First-principles data

Task: estimate the GGA-PBE result for orthorhombic MoReS$_{2}$Te$_{2}$ in Imm2.
Answer: lattice constant a 7.068 Å, lattice constant b 7.369 Å, lattice constant c 10.33 Å, density 7.428 g/cm³, mean distance to the nearest neighbour 2.505 Å and shortest distance between two atoms 2.348 Å